| compound | case | method | remark | surface energy γ [J/m²] |
|---|---|---|---|---|
| Pbca Hf₀.₅Zr₀.₅O₂ (210) | long axis a, with water at a chemical potential of -1.5 eV from a free molecule's energy at 0 K, lowest termination found | r2SCAN+rVV10 | this method missed its lab check | 1.64 |